1. wurtzite-type Al0.67Sc0.33N containing 2.08 at.% substitutional arsenic on an anion basis, 0 GPa, Al32Sc16N47As quasirandom supercell, single configuration: r2SCAN+rVV10 effective coordination number of Al 3.9, mean bond length of Al 1.908 Å, effective coordination number of Sc 4.0, mean bond length of Sc 2.086 Å, effective coordination number of N 3.8, mean bond length of N 1.948 Å